Simulation summary

Task: estimate the HSE06 + SOC result for electron transport in gamma-Y2Si2O7.
Answer: Seebeck coefficient (1e+18 cm⁻³ doping, 300 K) -410 μV K⁻¹, Seebeck coefficient (1e+19 cm⁻³ doping, 300 K) -218 μV K⁻¹ and Seebeck coefficient (1e+20 cm⁻³ doping, 300 K) -70 μV K⁻¹

Q: What does HSE06 + SOC give for electron transport in CaMg2As2 (P-3m1)?
A: The Seebeck coefficient (1e+18 cm⁻³ doping, 300 K) is -548 μV K⁻¹, the Seebeck coefficient (1e+19 cm⁻³ doping, 300 K) is -351 μV K⁻¹, the Seebeck coefficient (1e+20 cm⁻³ doping, 300 K) is -166 μV K⁻¹ and the Seebeck coefficient (1e+21 cm⁻³ doping, 300 K) is -39 μV K⁻¹.

Q: What does r²SCAN + SOC give for electron transport in cubic RbCdF3 (Pm-3m)?
A: The Seebeck coefficient (1e+18 cm⁻³ doping, 300 K) is -390 μV K⁻¹, the Seebeck coefficient (1e+19 cm⁻³ doping, 300 K) is -201 μV K⁻¹ and the Seebeck coefficient (1e+20 cm⁻³ doping, 300 K) is -62 μV K⁻¹.

Q: What does r²SCAN + SOC give for mobile holes (h⁺) in CsNbF6 (R-3) (remark: The holes are so heavy that they may hop rather than move in bands, which the calculation assumes)?
A: The Seebeck coefficient (1e+18 cm⁻³ doping, 300 K) is 881 μV K⁻¹, the Seebeck coefficient (1e+19 cm⁻³ doping, 300 K) is 682 μV K⁻¹, the Seebeck coefficient (1e+20 cm⁻³ doping, 300 K) is 484 μV K⁻¹ and the Seebeck coefficient (1e+21 cm⁻³ doping, 300 K) is 285 μV K⁻¹.